{"formula": "AgSrAs", "sg": "P63/mmc", "xc": "hybrid DFT (HSE06)", "bulk modulus [GPa]": 53}
{"formula": "Zn6MgS6Se", "sg": "R3m", "case": "(0001) in-plane biaxial strain of +1%", "xc": "DFT (r2SCAN)", "strain normal to the (0001) plane [%]": -0.616}